| compound | space group | case | functional | remark | defect formation energy [eV] |
|---|---|---|---|---|---|
| orthorhombic SiC | Imm2 | neutral V_Si defect, under +2.25% of biaxial strain in the (110) plane, 32-atom cell, Si-rich | rVV10 | doubtful: it includes the strain energy of another functional's geometry | 7.1 |
| hexagonal NaSrAs (sodium strontium arsenide) | P-62m | neutral V_As defect (next to 6 Na and 3 Sr), 27-atom cell, from the pure elements | DFT (PBEsol) | - | 3.3 |
| α-GaN | - | neutral H_i defect, 36-atom cell, Ga-rich | PET-OMat-S (machine-learned potential) | - | 1.5 |
| hexagonal MoTaCN | P-6m2 | neutral Mo_Ta defect (next to 6 N), 32-atom cell, from the pure elements | PET-MAD-S 1.6 (machine-learned potential) | - | 1.3 |